DFT results

Formula; Case; Functional; Remark; C_Q(¹⁷O) [MHz]
non-crystalline InGaZnO4; "O atom (bonded to 2 Ga and 2 Zn; 3.23 Å from the defect) at interstitial H (charge -1; as a hydroxyl; nearest metals Zn at 2.4 Å, In at 2.6 Å, In at 2.6 Å, Zn at 2.8 Å and In at 3.2 Å)"; HSE06 on r2SCAN geometries; "such values missed their lab check; a learned potential made the glass; it may ionize in a larger cell; metals trap two of the electrons, and in HSE06 such forms are almost never as stable as charge +1; includes a lasting rearrangement of the glass"; -3.18